Relaxed structures from a DFT study of the solute Si on the (111) surface of Al (Fm-3m); unreconstructed, with the B step (close-packed, with a triangular microfacet), on the vicinal (332) surface with terraces 13.1 Å wide, one Si per 8.5 Å of step

They can include metastable forms, forms that only their symmetry keeps from distorting, and reference structures, such as a clean host or a free molecule. Many lattices were held, and may come from another functional.

A slab (80 Al and 1 Si atoms), relaxed in PBEsol with the first 39 atoms held:
81
Lattice="8.522 0 0 0 13.3239 0 0 0 25.1" pbc="T T F"
Al 1.42 8.479 5.483
Al 4.261 8.479 5.483
Al 7.102 8.479 5.483
Al 0 10.901 5.911
Al 2.841 10.901 5.911
Al 5.681 10.901 5.911
Al 1.42 0 6.339
Al 4.261 0 6.339
Al 7.102 0 6.339
Al 0 2.423 6.768
Al 2.841 2.423 6.768
Al 5.681 2.423 6.768
Al 1.42 4.845 7.196
Al 4.261 4.845 7.196
Al 7.102 4.845 7.196
Al 0 7.268 7.624
Al 2.841 7.268 7.624
Al 5.681 7.268 7.624
Al 1.42 9.69 8.052
Al 4.261 9.69 8.052
Al 7.102 9.69 8.052
Al 0 12.113 8.481
Al 2.841 12.113 8.481
Al 5.681 12.113 8.481
Al 1.42 1.211 8.909
Al 4.261 1.211 8.909
Al 7.102 1.211 8.909
Al 0 3.634 9.337
Al 2.841 3.634 9.337
Al 5.681 3.634 9.337
Al 1.42 6.056 9.765
Al 4.261 6.056 9.765
Al 7.102 6.056 9.765
Al 0 8.479 10.194
Al 2.841 8.479 10.194
Al 5.681 8.479 10.194
Al 1.42 10.901 10.622
Al 4.261 10.901 10.622
Al 7.102 10.901 10.622
Al 2.839 0.005 11.035
Al 5.683 0.005 11.035
Al 0 13.318 11.04
Al 1.421 2.434 11.441
Al 4.261 2.443 11.442
Al 7.101 2.434 11.441
Al 0 4.87 11.92
Al 2.839 4.867 11.916
Al 5.683 4.867 11.916
Al 1.422 7.271 12.348
Al 4.261 7.267 12.349
Al 7.1 7.271 12.348
Al 0 9.675 12.745
Al 2.844 9.683 12.754
Al 5.678 9.683 12.754
Al 1.427 12.099 13.175
Al 4.261 12.098 13.181
Al 7.095 12.099 13.175
Al 0 1.18 13.581
Al 2.837 1.183 13.584
Al 5.685 1.183 13.584
Al 1.418 3.609 13.985
Al 4.261 3.611 13.984
Al 7.104 3.609 13.985
Al 0 6.11 14.57
Al 2.837 6.108 14.559
Al 5.685 6.108 14.559
Al 1.406 8.516 14.931
Al 4.261 8.506 14.947
Al 7.116 8.516 14.931
Si 0 10.869 15.175
Al 2.83 10.874 15.33
Al 5.692 10.874 15.33
Al 1.406 13.229 15.75
Al 7.116 13.229 15.75
Al 4.261 13.254 15.763
Al 0 2.273 16.145
Al 2.835 2.286 16.139
Al 5.687 2.286 16.139
Al 1.418 4.655 16.528
Al 4.261 4.657 16.523
Al 7.104 4.655 16.528

A slab (80 Al and 1 Si atoms), relaxed in PBEsol with the first 39 atoms held:
81
Lattice="8.522 0 0 0 13.3239 0 0 0 25.1" pbc="T T F"
Al 1.42 8.479 5.483
Al 4.261 8.479 5.483
Al 7.102 8.479 5.483
Al 0 10.901 5.911
Al 2.841 10.901 5.911
Al 5.681 10.901 5.911
Al 1.42 0 6.339
Al 4.261 0 6.339
Al 7.102 0 6.339
Al 0 2.423 6.768
Al 2.841 2.423 6.768
Al 5.681 2.423 6.768
Al 1.42 4.845 7.196
Al 4.261 4.845 7.196
Al 7.102 4.845 7.196
Al 0 7.268 7.624
Al 2.841 7.268 7.624
Al 5.681 7.268 7.624
Al 1.42 9.69 8.052
Al 4.261 9.69 8.052
Al 7.102 9.69 8.052
Al 0 12.113 8.481
Al 2.841 12.113 8.481
Al 5.681 12.113 8.481
Al 1.42 1.211 8.909
Al 4.261 1.211 8.909
Al 7.102 1.211 8.909
Al 0 3.634 9.337
Al 2.841 3.634 9.337
Al 5.681 3.634 9.337
Al 1.42 6.056 9.765
Al 4.261 6.056 9.765
Al 7.102 6.056 9.765
Al 0 8.479 10.194
Al 2.841 8.479 10.194
Al 5.681 8.479 10.194
Al 1.42 10.901 10.622
Al 4.261 10.901 10.622
Al 7.102 10.901 10.622
Al 0 13.319 11.045
Al 2.843 -0.001 11.051
Al 5.679 -0.001 11.051
Al 1.421 2.433 11.449
Al 4.261 2.432 11.448
Al 7.101 2.433 11.449
Al 0 4.872 11.919
Al 2.841 4.868 11.911
Al 5.681 4.868 11.911
Al 1.418 7.268 12.343
Al 4.261 7.272 12.342
Al 7.104 7.268 12.343
Al 0 9.678 12.764
Al 2.837 9.682 12.768
Al 5.685 9.682 12.768
Al 1.421 12.096 13.191
Al 4.261 12.102 13.19
Al 7.101 12.096 13.191
Al 0 1.183 13.592
Al 2.835 1.19 13.596
Al 5.687 1.19 13.596
Al 1.414 3.623 13.981
Al 4.261 3.606 13.988
Al 7.108 3.623 13.981
Si 0 6.126 14.475
Al 2.837 6.097 14.535
Al 5.685 6.097 14.535
Al 1.409 8.455 14.941
Al 4.261 8.486 14.944
Al 7.113 8.455 14.941
Al 0 10.845 15.357
Al 2.836 10.863 15.355
Al 5.686 10.863 15.355
Al 1.416 13.264 15.771
Al 4.261 13.279 15.772
Al 7.106 13.264 15.771
Al 0 2.329 16.135
Al 2.825 2.319 16.161
Al 5.697 2.319 16.161
Al 1.393 4.737 16.488
Al 4.261 4.688 16.521
Al 7.129 4.737 16.488

A slab (80 Al and 1 Si atoms), relaxed in PBEsol with the first 39 atoms held:
81
Lattice="8.522 0 0 0 13.3239 0 0 0 25.1" pbc="T T F"
Al 1.42 8.479 5.483
Al 4.261 8.479 5.483
Al 7.102 8.479 5.483
Al 0 10.901 5.911
Al 2.841 10.901 5.911
Al 5.681 10.901 5.911
Al 1.42 0 6.339
Al 4.261 0 6.339
Al 7.102 0 6.339
Al 0 2.423 6.768
Al 2.841 2.423 6.768
Al 5.681 2.423 6.768
Al 1.42 4.845 7.196
Al 4.261 4.845 7.196
Al 7.102 4.845 7.196
Al 0 7.268 7.624
Al 2.841 7.268 7.624
Al 5.681 7.268 7.624
Al 1.42 9.69 8.052
Al 4.261 9.69 8.052
Al 7.102 9.69 8.052
Al 0 12.113 8.481
Al 2.841 12.113 8.481
Al 5.681 12.113 8.481
Al 1.42 1.211 8.909
Al 4.261 1.211 8.909
Al 7.102 1.211 8.909
Al 0 3.634 9.337
Al 2.841 3.634 9.337
Al 5.681 3.634 9.337
Al 1.42 6.056 9.765
Al 4.261 6.056 9.765
Al 7.102 6.056 9.765
Al 0 8.479 10.194
Al 2.841 8.479 10.194
Al 5.681 8.479 10.194
Al 1.42 10.901 10.622
Al 4.261 10.901 10.622
Al 7.102 10.901 10.622
Al 5.681 0.001 11.036
Al 0 13.319 11.038
Al 2.841 13.319 11.038
Al 1.42 2.432 11.435
Al 4.258 2.429 11.439
Al 7.105 2.429 11.439
Al 0.003 4.869 11.918
Al 2.837 4.869 11.918
Al 5.681 4.866 11.907
Al 1.42 7.264 12.338
Al 4.261 7.273 12.341
Al 7.101 7.273 12.341
Al 0 9.682 12.756
Al 2.841 9.682 12.756
Al 5.681 9.691 12.76
Al 1.42 12.106 13.183
Al 4.258 12.098 13.179
Al 7.105 12.098 13.179
Al 0.002 1.192 13.593
Al 2.838 1.192 13.593
Al 5.681 1.179 13.584
Al 1.42 3.609 13.982
Al 4.267 3.607 13.97
Al 7.095 3.607 13.97
Al 0.001 6.102 14.573
Al 2.84 6.102 14.573
Al 5.681 6.106 14.558
Al 1.42 8.497 14.934
Al 4.261 8.498 14.941
Al 7.102 8.498 14.941
Al 0.003 10.872 15.351
Al 2.838 10.872 15.351
Al 5.681 10.876 15.354
Al 1.42 13.294 15.768
Al 4.26 13.272 15.765
Al 7.103 13.272 15.765
Al 2.843 2.325 16.152
Al 5.681 2.312 16.15
Al 8.52 2.325 16.152
Si 1.42 4.601 16.38
Al 4.248 4.675 16.509
Al 7.114 4.675 16.509

A slab (81 Al and 1 Si atoms), relaxed in PBEsol with the first 39 atoms held:
82
Lattice="8.522 0 0 0 13.3239 0 0 0 25.1" pbc="T T F"
Al 1.42 8.479 5.483
Al 4.261 8.479 5.483
Al 7.102 8.479 5.483
Al 0 10.901 5.911
Al 2.841 10.901 5.911
Al 5.681 10.901 5.911
Al 1.42 0 6.339
Al 4.261 0 6.339
Al 7.102 0 6.339
Al 0 2.423 6.768
Al 2.841 2.423 6.768
Al 5.681 2.423 6.768
Al 1.42 4.845 7.196
Al 4.261 4.845 7.196
Al 7.102 4.845 7.196
Al 0 7.268 7.624
Al 2.841 7.268 7.624
Al 5.681 7.268 7.624
Al 1.42 9.69 8.052
Al 4.261 9.69 8.052
Al 7.102 9.69 8.052
Al 0 12.113 8.481
Al 2.841 12.113 8.481
Al 5.681 12.113 8.481
Al 1.42 1.211 8.909
Al 4.261 1.211 8.909
Al 7.102 1.211 8.909
Al 0 3.634 9.337
Al 2.841 3.634 9.337
Al 5.681 3.634 9.337
Al 1.42 6.056 9.765
Al 4.261 6.056 9.765
Al 7.102 6.056 9.765
Al 0 8.479 10.194
Al 2.841 8.479 10.194
Al 5.681 8.479 10.194
Al 1.42 10.901 10.622
Al 4.261 10.901 10.622
Al 7.102 10.901 10.622
Al -0.001 13.313 11.046
Al 5.682 13.313 11.046
Al 2.841 0 11.055
Al 7.102 2.412 11.44
Al 1.425 2.41 11.461
Al 4.257 2.41 11.461
Al 2.841 4.833 11.857
Al 0.002 4.855 11.881
Al 5.68 4.855 11.881
Al 1.412 7.287 12.344
Al 4.269 7.287 12.344
Al 7.102 7.276 12.306
Al 2.841 9.639 12.815
Al 0.005 9.688 12.767
Al 5.677 9.688 12.767
Al 1.429 12.082 13.189
Al 4.253 12.082 13.189
Al 7.102 12.096 13.177
Al 0.005 1.165 13.596
Al 2.841 1.203 13.624
Al 5.676 1.165 13.596
Al 1.399 3.608 13.998
Al 4.282 3.608 13.998
Al 7.102 3.579 13.962
Al 2.841 5.989 14.36
Al 5.719 6.077 14.45
Al 8.485 6.077 14.45
Al 7.102 8.496 14.92
Al 1.394 8.443 15.071
Al 4.288 8.443 15.071
Al 0.007 10.878 15.359
Al 2.841 10.866 15.368
Al 5.674 10.878 15.359
Al 1.44 13.303 15.781
Al 4.241 13.303 15.781
Al 7.102 13.28 15.771
Al 0.005 2.319 16.171
Al 5.677 2.319 16.171
Al 2.841 2.443 16.195
Al 7.102 4.69 16.469
Al 1.353 4.809 16.532
Al 4.328 4.809 16.532
Si 2.841 6.918 16.705

A slab (81 Al and 1 Si atoms), relaxed in PBEsol with the first 39 atoms held:
82
Lattice="8.522 0 0 0 13.3239 0 0 0 25.1" pbc="T T F"
Al 1.42 8.479 5.483
Al 4.261 8.479 5.483
Al 7.102 8.479 5.483
Al 0 10.901 5.911
Al 2.841 10.901 5.911
Al 5.681 10.901 5.911
Al 1.42 0 6.339
Al 4.261 0 6.339
Al 7.102 0 6.339
Al 0 2.423 6.768
Al 2.841 2.423 6.768
Al 5.681 2.423 6.768
Al 1.42 4.845 7.196
Al 4.261 4.845 7.196
Al 7.102 4.845 7.196
Al 0 7.268 7.624
Al 2.841 7.268 7.624
Al 5.681 7.268 7.624
Al 1.42 9.69 8.052
Al 4.261 9.69 8.052
Al 7.102 9.69 8.052
Al 0 12.113 8.481
Al 2.841 12.113 8.481
Al 5.681 12.113 8.481
Al 1.42 1.211 8.909
Al 4.261 1.211 8.909
Al 7.102 1.211 8.909
Al 0 3.634 9.337
Al 2.841 3.634 9.337
Al 5.681 3.634 9.337
Al 1.42 6.056 9.765
Al 4.261 6.056 9.765
Al 7.102 6.056 9.765
Al 0 8.479 10.194
Al 2.841 8.479 10.194
Al 5.681 8.479 10.194
Al 1.42 10.901 10.622
Al 4.261 10.901 10.622
Al 7.102 10.901 10.622
Al 2.845 -0.001 11.044
Al 8.518 -0.001 11.044
Al 5.681 13.315 11.028
Al 1.42 2.433 11.446
Al 4.255 2.431 11.434
Al 7.108 2.431 11.434
Al 0.004 4.86 11.91
Al 2.836 4.86 11.91
Al 5.681 4.862 11.912
Al 1.42 7.265 12.325
Al 4.258 7.268 12.326
Al 7.104 7.268 12.326
Al 5.681 9.679 12.736
Al 0.008 9.684 12.759
Al 2.833 9.684 12.759
Al 1.42 12.108 13.176
Al 4.262 12.105 13.18
Al 7.1 12.105 13.18
Al 2.843 1.177 13.593
Al 5.681 1.188 13.571
Al 8.52 1.177 13.593
Al 1.42 3.6 13.987
Al 4.262 3.599 13.986
Al 7.1 3.599 13.986
Al 2.842 6.073 14.52
Al 5.681 6.069 14.523
Al 8.521 6.073 14.52
Al 1.42 8.437 14.91
Al 4.282 8.445 14.903
Al 7.081 8.445 14.903
Al 2.957 10.811 15.329
Al 8.406 10.811 15.329
Al 5.681 10.87 15.322
Al 4.296 13.312 15.739
Al 7.067 13.312 15.739
Al 1.42 0.03 15.78
Al 2.846 2.348 16.153
Al 5.681 2.349 16.153
Al 8.516 2.348 16.153
Al 1.42 4.713 16.518
Al 4.259 4.712 16.525
Al 7.103 4.712 16.525
Si 1.42 11.302 17.204

A slab (81 Al and 1 Si atoms), relaxed in PBEsol with the first 39 atoms held:
82
Lattice="8.522 0 0 0 13.3239 0 0 0 25.1" pbc="T T F"
Al 1.42 8.479 5.483
Al 4.261 8.479 5.483
Al 7.102 8.479 5.483
Al 0 10.901 5.911
Al 2.841 10.901 5.911
Al 5.681 10.901 5.911
Al 1.42 0 6.339
Al 4.261 0 6.339
Al 7.102 0 6.339
Al 0 2.423 6.768
Al 2.841 2.423 6.768
Al 5.681 2.423 6.768
Al 1.42 4.845 7.196
Al 4.261 4.845 7.196
Al 7.102 4.845 7.196
Al 0 7.268 7.624
Al 2.841 7.268 7.624
Al 5.681 7.268 7.624
Al 1.42 9.69 8.052
Al 4.261 9.69 8.052
Al 7.102 9.69 8.052
Al 0 12.113 8.481
Al 2.841 12.113 8.481
Al 5.681 12.113 8.481
Al 1.42 1.211 8.909
Al 4.261 1.211 8.909
Al 7.102 1.211 8.909
Al 0 3.634 9.337
Al 2.841 3.634 9.337
Al 5.681 3.634 9.337
Al 1.42 6.056 9.765
Al 4.261 6.056 9.765
Al 7.102 6.056 9.765
Al 0 8.479 10.194
Al 2.841 8.479 10.194
Al 5.681 8.479 10.194
Al 1.42 10.901 10.622
Al 4.261 10.901 10.622
Al 7.102 10.901 10.622
Al 2.836 0 11.051
Al 5.686 0 11.051
Al 0 13.318 11.064
Al 1.416 2.425 11.445
Al 4.261 2.418 11.441
Al 7.106 2.425 11.445
Al 0 4.864 11.907
Al 2.836 4.855 11.915
Al 5.686 4.855 11.915
Al 1.417 7.268 12.335
Al 4.261 7.26 12.328
Al 7.105 7.268 12.335
Al 2.846 9.677 12.731
Al 5.676 9.677 12.731
Al 0 9.695 12.758
Al 1.423 12.098 13.22
Al 4.261 12.104 13.154
Al 7.099 12.098 13.22
Al 0 1.196 13.634
Al 2.836 1.192 13.594
Al 5.686 1.192 13.594
Al 1.417 3.625 13.99
Al 4.261 3.606 13.994
Al 7.105 3.625 13.99
Al 0 6.102 14.54
Al 2.844 6.091 14.539
Al 5.678 6.091 14.539
Al 1.44 8.47 14.913
Al 4.261 8.48 14.912
Al 7.082 8.47 14.913
Al 2.864 10.857 15.317
Al 5.658 10.857 15.317
Al 0 10.782 15.397
Al 4.261 13.273 15.745
Al 1.505 13.301 15.814
Al 7.017 13.301 15.814
Al 0 2.343 16.164
Al 2.845 2.354 16.161
Al 5.676 2.354 16.161
Al 1.417 4.716 16.533
Al 4.261 4.715 16.546
Al 7.105 4.716 16.533
Si 0 12.201 17.448
